DFT results

Task: estimate the EAM (force field) result for Ni3Au2 in R-3m.
Answer: shear modulus (Hill average) 35.47 GPa, Young's modulus (Hill average) 97.74 GPa, elastic constant C11 192.2 GPa, elastic constant C12 109.6 GPa, elastic constant C13 99.53 GPa and elastic constant C33 199.5 GPa

Task: estimate the PET-OMAD-S (machine-learned potential) result for monoclinic InGa₃AlAs₅ in Cm, #8.
Answer: shear modulus (Hill average) 32.88 GPa and Young's modulus (Hill average) 83.63 GPa

Q: What does PET-OMat-S (machine-learned potential) give for monoclinic YScIn₂Al₈N₁₂ in Cm, #8?
A: The shear modulus (Hill average) is 88.74 GPa, the Young's modulus (Hill average) is 225.8 GPa, the highest zone-centre vibration of the computed cell is 755.1 cm⁻¹ and the energy of mixing from ScInAl4N6 and YInAl4N6 in the Cm structure is 3.730 meV/atom.

Q: What does SevenNet-0 (machine-learned potential) give for orthorhombic Cs₂PbCdBrCl₅ in Pmmm, #47?
A: The shear modulus (Hill average) is 8.67 GPa, the Young's modulus (Hill average) is 23.24 GPa, the highest zone-centre vibration of the computed cell is 224.0 cm⁻¹, the Poisson's ratio (Hill average) is 0.340, the longitudinal speed of sound in a polycrystal is 2.990 km/s and the transverse speed of sound in a polycrystal is 1.471 km/s.